Q: What does HSE06 hybrid DFT give for O_i point defect near the interface of a-La2O3 on a-SiO2 (5.3 Å into the amorphous La2O3 from interface 1, bonded to 3 La + 1 O at charge +2, bonded to 4 La at charge -2) (remark: one site in one model; this method missed its lab check)?
A: The isotropic O-17 hyperfine coupling of the atom with the most spin (charge state -1) is -56.7 MHz.

Task: estimate the optB86b-vdW result for a 5-layer stack of BN in Ab Ca Ab Bc Ca stacking (sites lettered from the bottom, anions in capitals) (remark: not checked against measurements; this method probably binds layers somewhat too strongly).
Answer: interlayer binding energy (per interface) 25.54 meV/Å²

Q: What does G0W0@ωB97X-D3(BJ)//ωB97X-D3(BJ) give for gaseous Pt(cod) (name: (1,5-cyclooctadiene)platinum) (remark: not checked against measurements)?
A: The binding energy of occupied level 1 (counted from the highest, with levels of like energy grouped) is 7.6 eV, the binding energy of occupied level 2 (counted from the highest, with levels of like energy grouped) is 7.9 eV, the binding energy of occupied level 3 (counted from the highest, with levels of like energy grouped) is 8.1 eV, the binding energy of occupied level 4 (counted from the highest, with levels of like energy grouped) is 8.3 eV, the binding energy of occupied level 5 (counted from the highest, with levels of like energy grouped) is 9.1 eV and the binding energy of occupied level 6 (counted from the highest, with levels of like energy grouped) is 9.4 eV.

Task: estimate the PBE0-D3(BJ)//ωB97X-D3(BJ) result for gaseous TeMe(NEt2) (name: (diethylamido)(methyl)tellurium) (remark: not checked against measurements; the ion is at best metastable).
Answer: adiabatic ionization energy 6.83 eV

Task: estimate the HSE06 on r2SCAN geometries result for an O atom (bonded to 2 In and 2 Zn; 3.37 Å from the defect) at an O vacancy holding one H (charge +1; as H on metal; the missing O was bonded to 2 In and 2 Zn; nearest metals In at 1.9 Å, Zn at 2.0 Å, Zn at 2.2 Å, In at 3.0 Å and Ga at 3.0 Å) in amorphous In-Ga-Zn oxide (In:Ga:Zn = 1:1:4) (remark: such values missed their lab check; a learned potential made the glass).
Answer: quadrupole coupling C_Q of ¹⁷O 2.59 MHz

Q: What does r2SCAN+rVV10 + transition-state theory with a kT/h prefactor give for an O vacancy near the interface between amorphous Al2O3 and monolayer MoS2, Al2O3 on top (6.2 Å into the amorphous Al2O3 from interface 1, total charge 0, reaction: the O vacancy + H2 → 2 H on its cations) (remark: one path at one site in one model; may include a change elsewhere in the stack; the H2 is bound to the site; more than one step, with one saddle converged; not checked against measurements)?
A: The log10 of the zero-point-corrected reverse rate per second (at 125 °C) is -23.5 and the log10 of the zero-point-corrected reverse rate per second (at 400 °C) is -8.4.

Q: What does BEEF-vdW on rev-vdW-DF2 geometries give for an ordered monolayer of the aminosilane C10H16F9NSi (O-H* + R-SiMe2(NMe2) → O-SiMe2R* + HNMe2, R = 1H,1H,2H,2H-perfluorohexyl) on (0001) face of α-quartz (SiO2) carrying 9.7 geminal silanol groups per square nanometre (remark: not checked against measurements; a small difference, which magnifies errors)?
A: The reaction energy per added molecule (on going from 1.95 to 2.44 per nm², negative if favourable) is -0.6 eV and the reaction energy per added molecule (on going from 2.44 to 3.25 per nm², negative if favourable) is 2.4 eV.

Task: estimate the r2SCAN+rVV10 result for Sr/Nb co-substituted Pca2₁ ZrO2 (Sr on 6.25% of cation sites, Nb on 12.5% of cation sites) (stress-free, one quasi-random Zr26Nb4Sr2O64 cell).
Answer: density 5.962 g/cm³ and effective polar phonon frequency 276 cm-1

Q: What does ωB97X-D3(BJ) give for gaseous Sn(MeCp)2 (name: bis(methylcyclopentadienyl)tin)?
A: The shortest Sn-C distance (center to ligand) is 2.537 Å, the longest Sn-C distance (center to ligand) is 2.858 Å and the MeCp-Sn-MeCp angle is 145 degrees.

Task: estimate the r2SCAN meta-GGA result for a Ga atom (bonded to 4 O; to 5 O without the defect; 3.75 Å from the defect) at an O vacancy (charge +2; the missing O was bonded to 1 Ga and 3 Zn; nearest metals Zn at 2.1 Å, Ga at 2.3 Å, Zn at 2.5 Å, Zn at 2.7 Å and Zn at 2.9 Å) in amorphous Ga-Zn oxide (Ga:Zn = 1:2) (remark: not checked against measurements; a learned potential made the glass; includes a lasting rearrangement of the glass; without the cell's charged background, about 0.2 eV higher per unit of positive charge; with the core hole its sign may differ).
Answer: initial-state Ga 1s binding-energy shift (relative to its element's mean in the defect-free film) 0.61 eV and initial-state Ga 1s binding-energy shift (relative to the same atom without the defect) 0.17 eV

Q: What does HSE06 hybrid DFT give for a complex of an As antisite on the B site and a B-site vacancy (As(B)–V(B)) in cubic BAs in F-43m (in its lowest form at each charge) (remark: not checked against measurements)?
A: The transition level above valence band (0/-1) is 0.75 eV, the pressure coefficient of the transition level's height above the valence band (0/-1) is -3 meV/GPa and the pressure coefficient of the transition level's depth below the conduction band (0/-1) is -4 meV/GPa.

Task: estimate the rev-vdW-DF2 on r2SCAN+rVV10 geometries result for one Ca atom on suspended single-layer 1T-HfSe2 with a closest-spaced pair of V_Se, one per face (remark: not checked against measurements; may not be converged; the empty opening is metastable; assumes that the spin changes freely).
Answer: barrier to pass through the sheet from where it lands 1.26 eV

Q: What does HSE06 hybrid DFT give for a complex of F on the C site and Sc on the Si site (F(C)–Sc(Si)) in 4H-SiC (4H polytype, charge +1, spin 1/2, on the hexagonal site of C and the quasi-cubic site of Si, about Cs symmetry, nucleus: Sc with 4 C at 2.08 to 2.94 Å and 1 F at 2.12 Å, part of the defect, 3.0 Å from the atom with the most spin) (remark: transition-metal guests' couplings missed their lab check)?
A: The principal ⁴⁵Sc hyperfine value (smallest in size) is 48.9 MHz, the principal ⁴⁵Sc hyperfine value (middle in size) is 53.8 MHz, the principal ⁴⁵Sc hyperfine value (largest in size) is 86.1 MHz and the core-polarization part of the isotropic ⁴⁵Sc hyperfine coupling is -7.79 MHz.

Task: estimate the HSE06 hybrid DFT result for S on the O site (S(O)) in β-Ga2O3 (on the O site with 3 Ga neighbours at a mean 1.91 Å, net spin 1 μB at charge +3 and 0 μB at charge +2) (remark: one charge is never the lowest (negative U)).
Answer: mass-weighted displacement ΔQ between the charge states (+3/+2) 2.97 amu^½ Å and largest displacement of an atom between the charge states (+3/+2) 0.18 Å

Task: estimate the LAK with a full core hole on r2SCAN geometries result for an O atom (neighbours Ga at 1.85 Å (which has 4 O), Zn at 1.95 Å (4 O), Zn at 1.98 Å (4 O)) in amorphous oxide of Ga and Zn in the atomic ratio 1:1 (defect-free, quenched sample 2, rearranged to a lower form, 1 eV broadening, energy scale calibrated to ZnO's measured peak) (remark: not checked against measurements; a learned potential made the glass).
Answer: peak cross-section of the O K-edge absorption (1st of 3 peaks) 0.96 Mb, peak cross-section of the O K-edge absorption (2nd of 3 peaks) 0.79 Mb and peak cross-section of the O K-edge absorption (3rd of 3 peaks) 0.49 Mb

Q: What does HSE06 on r2SCAN geometries give for a Zn atom (bonded to 4 O; to 5 O without the defect; 2.57 Å from the defect) at an O vacancy (charge 0; the missing O was bonded to 2 In and 2 Zn; nearest metals In at 1.8 Å, In at 1.9 Å, Zn at 2.0 Å, Zn at 2.6 Å and Ga at 3.7 Å) in amorphous In-Ga-Zn-O (In:Ga:Zn = 5:1:6) (remark: such values missed their lab check; a learned potential made the glass)?
A: The quadrupole coupling C_Q of ⁶⁷Zn is 14.0 MHz.

Task: estimate the HSE06 hybrid DFT result for H interstitial in the interfacial region of Al2O3 on In-terminated (001) InP (6.1 Å into the InP from interface 2, the lower cation-terminated (001) face of InP against Al2O3, bonded to 1 P at charge +1, bonded to 1 In at charge -1, Fermi level at the VBM of InP, against H2 molecules) (remark: one site in one model; not checked against measurements).
Answer: formation energy (charge +1) 0.09 eV and formation energy (charge 0) 1.61 eV

Q: What does r2SCAN ΔSCF on r2SCAN+rVV10 geometries give for an N atom (bonded to 2 C and Zr, and to Hf of the surface; N-C 1.46 to 1.48 Å, N-Zr 2.37 Å, N-surface Hf 2.37 Å) of intact adsorbed ZrCp(NMe2)3 on clean monoclinic HfO2(-111) slab (coverage 0.76 per nm²) (remark: not checked against measurements)?
A: The core-level N 1s binding-energy shift (relative to N bonded to 2 C and Zr in gaseous ZrCp(NMe2)3, a mean over 3 such atoms) is 0.41 eV, the initial-state part of the N 1s shift (relative to N bonded to 2 C and Zr in gaseous ZrCp(NMe2)3, a mean over 3 such atoms) is 1.44 eV and the final-state (screening) part of the N 1s shift (relative to N bonded to 2 C and Zr in gaseous ZrCp(NMe2)3, a mean over 3 such atoms) is -1.03 eV.

Task: estimate the r2SCAN on r2SCAN+rVV10 geometries result for a Si atom (in C4H13N2Si; bonded to H and 2 N, and to O of the surface) of the adsorbed product of the step O-H* + SiH(NMe2)3 → O-SiH(NMe2)2* + HNMe2 on hydroxylated α-Al2O3(0001) surface with 5.1 terminal and 5.1 bridging OH groups per nm² (coverage 0.73 per nm²) (remark: the product may have lower forms).
Answer: Bader charge of Si (ground state) 3.01 e, Bader charge of Si (with the core hole, counting its charge) 2.84 e and adsorbate's gain of Bader electrons with the core hole (which overstates the charge transfer) 0.25

Q: What does harmonic transition-state theory on r2SCAN+rVV10//rev-vdW-DF2 give for the reaction Ir(acac)(CO)2* → Ir(CO)2* + acac* on Ir(211) precovered with 7.7 NH per nm² (1.82 nm² cell, acac: acetylacetonate) (remark: the same calculation in rev-vdW-DF2 missed its lab check on clean surfaces' barriers; may be too fast, as any rise to the separated fragments isn't counted)?
A: The log10 of the reaction probability per collision from the gas (300 °C, if the layer doesn't block it) is 0.0.

Task: estimate the DFT (PBEsol) result for the band of the bend of SiH bonded to three Si (8 modes per cell) beside the reacting site before the step SnCl4(g) → SnCl3* + Cl* (at two bonded surface atoms (bare Si and bare Si)) on Si(110) covered with hydrogen except at the reacting site (1.3 nm² cell).
Answer: harmonic wavenumber (intensity-weighted mean) 589 cm-1

Q: What does HSE06 ΔSCF on r2SCAN geometries give for a metal with a share of the trapped electrons at an O vacancy holding one H (charge -1; with two electrons trapped on metals) in melt-quenched amorphous InGaZnO4 (quench rate 270 K/ps) (remark: not checked against measurements; a learned potential made the glass; most sites may ionize in a larger cell; most sites include a lasting rearrangement of the glass; most sites are probably less stable than at charge +1)?
A: The scatter (1σ) of the core-level Zn 2p binding-energy shift (over 11 sites where that is Zn) is 0.49 eV.

Task: estimate the RPBE//rev-vdW-DF2 result for the elementary step HI* → H* + I* on the (110) surface of IrAl terminated by both Al and Ir, pre-covered with 4.9 I per nm² (1.02 nm² cell) (remark: any barrier to entering the layer is left out).
Answer: energy of the transition state relative to the gas-phase reactant 0.40 eV

Q: What does DFT (PBEsol) give for 3-atom Pt cluster on the Rh(111) surface (lowest heaped or upright form)?
A: The shortest Pt-Pt distance within the cluster is 2.46 Å, the shortest distance to a surface Rh atom is 2.52 Å, the net Bader charge on the cluster is -0.33 e, the net Hirshfeld spin moment on the cluster is 0.0 μB and the adhesion energy against the free cluster frozen in this shape (positive if bound) is 7.34 eV.